DFT results

HSE06 predicts that Al(001) contact on Ge(001) with interfacial Ge replaced by B (1.55 x 10^14 cm^-2) (remark: an idealized interface; the same calculation in r2SCAN failed its lab check) has a shift of the electron barrier (doped less clean) of 0.25 eV.
r²SCAN predicts that Al in place of Si at the interface of Sc3Si5(11-20) on Si(001) (0.56×10¹⁴ per cm²) (remark: a nearly equal site gives another shift; an idealized interface; this method failed its lab check) has a shift of the electron barrier (doped less clean) of 0.07 eV.
r²SCAN gives oxygen in an interstitial site at the Si(001)/C49-TiSi2(010) interface (0.84 x 10^14 cm^-2) (remark: another sort of site lies lower; an idealized interface; this method failed its lab check) a shift of the electron barrier (doped less clean) of 0.06 eV.
r²SCAN gives NiSi(001)/Si(001) junction with La replacing Ni at the interface (1.12 x 10^14 cm^-2) (remark: another sort of site lies lower; an idealized interface; this method failed its lab check) a shift of the electron barrier (doped less clean) of -0.22 eV.
r²SCAN gives Zr substituting for Ni at the NiGe(010)/Ge(001) interface (0.78 x 10^14 cm^-2) (remark: another sort of site lies lower; the Fermi level reaches a band edge; an idealized interface; this method failed its lab check) a shift of the electron barrier (doped less clean) of -0.01 eV.
r²SCAN predicts that substitutional B on the Si site at the C49-TiSi2(021)/Si(110) interface (0.6 x 10^14 cm^-2) (remark: an idealized interface; this method failed its lab check) has a shift of the electron barrier (doped less clean) of 0.15 eV.
r²SCAN gives B substituting for Si at the Pt2Si(001)/Si(001) interface (1.69 x 10^14 cm^-2) (remark: the Fermi level reaches a band edge; an idealized interface; this method failed its lab check) a shift of the electron barrier (doped less clean) of 0.59 eV.
r²SCAN predicts that Al in place of Ge at the interface of TiGe2(010) on Ge(001) (1.24×10¹⁴ per cm²) (remark: the Fermi level reaches a band edge; an idealized interface; this method failed its lab check) has a shift of the electron barrier (doped less clean) of 0.08 eV.
r²SCAN gives Ga_(Ge,Si) at the NiSi0.5Ge0.5(010)/Si0.5Ge0.5(001) interface (0.81 x 10^14 cm^-2) (remark: the Fermi level reaches a band edge; an idealized interface; this method failed its lab check) a shift of the electron barrier (doped less clean) of 0.01 eV.
r²SCAN gives B in place of Si at the interface of CoSi2(110) on Si(110) (1.59×10¹⁴ per cm²) (remark: another sort of site lies lower; the Fermi level reaches a band edge; an idealized interface; this method failed its lab check) a shift of the electron barrier (doped less clean) of 0.42 eV.
r²SCAN gives La-for-Ti substitution at the TiSi2(010)/Si(001) interface, TiSi2 in the C54 phase (1.35 x 10^14 cm^-2) (remark: a lone dopant may differ; an idealized interface; this method failed its lab check) a shift of the electron barrier (doped less clean) of -0.04 eV.
r²SCAN gives interfacial tellurium impurity on germanium lattice sites, NiGe(101) on Ge(111) (0.9 x 10^14 cm^-2) (remark: an idealized interface; this method failed its lab check) a shift of the electron barrier (doped less clean) of -0.04 eV.
r²SCAN gives Mo in place of Pt at the interface of PtSi(001) on Si(001) (0.84×10¹⁴ per cm²) (remark: the Fermi level reaches a band edge; an idealized interface; this method failed its lab check) a shift of the electron barrier (doped less clean) of -0.08 eV.
r²SCAN predicts that C_(Ge,Si) at the PtSi(110)/Si0.5Ge0.5(111) interface (1.25 x 10^14 cm^-2) (remark: another sort of site lies lower; the Fermi level reaches a band edge; an idealized interface; this method failed its lab check) has a shift of the electron barrier (doped less clean) of -0.01 eV.
HSE06 gives interfacial selenium impurity on germanium lattice sites, NiGe(212) on Ge(001) (1.55 x 10^14 cm^-2) (remark: a coarse k-mesh; an idealized interface; the same calculation in r2SCAN failed its lab check) a shift of the electron barrier (doped less clean) of -0.26 eV.
HSE06 predicts that Pt in place of Ni at the interface of NiSi(001) on Si(001) (1.12×10¹⁴ per cm²) (remark: an idealized interface; the same calculation in r2SCAN failed its lab check) has a shift of the electron barrier (doped less clean) of -0.01 eV.